DFT results

At the HSE06 level, tetragonal thallium zinc gallium sulfide TlZn2Ga3S8 (space group P-4) shows a calculated VBM–CBM gap of 2.64 eV.
According to r²SCAN, ZrOsGe (space group P-62m) has a calculated VBM–CBM gap of 0.00 eV.